Computed values

r2SCAN+rVV10 predicts that a short-circuited W(110)/Hf₀.₅Zr₀.₅O₂(001)/W(110) capacitor with a polar Pca2_1 film (8 cation planes thick, ordered alloy, bcc W strained to fit the film, abrupt single-domain model, polarization counted from cubic fluorite, with Nb in place of all the outermost cations and 1/2 O added for each outermost cation at its top interface, polarized toward the top interface, at the interface that the polarization points toward) (remark: not checked against measurements) has an areal density of O(film)–W(electrode) contacts of 15.1 per nm², a shortest contact distance between film O and electrode W atoms of 1.98 Å, a mean contact distance d(O_film–W_electrode) of 2.12 Å, an areal density of Nb(film)–W(electrode) contacts of 26.5 per nm², a shortest contact distance between film Nb and electrode W atoms of 2.67 Å and a mean contact distance d(Nb_film–W_electrode) of 3.20 Å.

r2SCAN+rVV10 gives a short-circuited W(110)/HfO₂(001)/W(110) capacitor with a polar Pca2_1 film (6 cation planes thick, bcc W strained to fit the film, abrupt single-domain model, polarization counted from cubic fluorite, at the interface that the polarization points away from) (remark: not checked against measurements) an areal density of O(film)–W(electrode) contacts of 19.1 per nm², a shortest contact distance between film O and electrode W atoms of 2.06 Å, a mean contact distance d(O_film–W_electrode) of 2.18 Å, an areal density of Hf(film)–W(electrode) contacts of 28.0 per nm², a shortest contact distance between film Hf and electrode W atoms of 2.93 Å and a mean contact distance d(Hf_film–W_electrode) of 3.44 Å.

r2SCAN+rVV10 predicts that the WN/o-Hf₀.₅Zr₀.₅O₂/WN stack in short circuit ((001)-oriented Pca2_1 film, N-terminated (0001) electrodes) (8 cation planes thick, ordered alloy, NiAs-type WN strained to fit the film, abrupt single-domain model, polarization counted from cubic fluorite, at the interface that the polarization points away from) (remark: not checked against measurements; the electrode is strained by up to 7.2%; the relaxation didn't fully converge; an electrode reconstructed) has an areal density of O(film)–W(electrode) contacts of 7.6 per nm², a shortest contact distance between film O and electrode W atoms of 2.00 Å, a mean contact distance d(O_film–W_electrode) of 2.02 Å, an areal density of Zr(film)–W(electrode) contacts of 3.8 per nm², a shortest contact distance between film Zr and electrode W atoms of 3.20 Å and a mean contact distance d(Zr_film–W_electrode) of 3.20 Å.

r2SCAN+rVV10 gives a short-circuited W(110)/ZrO₂(001)/W(110) capacitor with a polar Pca2_1 film (6 cation planes thick, bcc W strained to fit the film, abrupt single-domain model, polarization counted from cubic fluorite, at the interface that the polarization points away from) (remark: not checked against measurements) an areal density of O(film)–W(electrode) contacts of 17.5 per nm², a shortest contact distance between film O and electrode W atoms of 2.04 Å, a mean contact distance d(O_film–W_electrode) of 2.16 Å, an areal density of Zr(film)–W(electrode) contacts of 28.8 per nm², a shortest contact distance between film Zr and electrode W atoms of 2.99 Å and a mean contact distance d(Zr_film–W_electrode) of 3.47 Å.

r2SCAN+rVV10 predicts that the WN/o-HfO₂/WN stack in short circuit ((001)-oriented Pca2_1 film, W-terminated (0001) electrodes) (8 cation planes thick, NiAs-type WN strained to fit the film, abrupt single-domain model, polarization counted from cubic fluorite, at the interface that the polarization points toward) (remark: not checked against measurements; the electrode is strained by up to 6.7%) has an areal density of O(film)–W(electrode) contacts of 7.6 per nm², a shortest contact distance between film O and electrode W atoms of 1.98 Å, a mean contact distance d(O_film–W_electrode) of 2.03 Å, an areal density of Hf(film)–W(electrode) contacts of 29.3 per nm², a shortest contact distance between film Hf and electrode W atoms of 2.81 Å and a mean contact distance d(Hf_film–W_electrode) of 3.29 Å.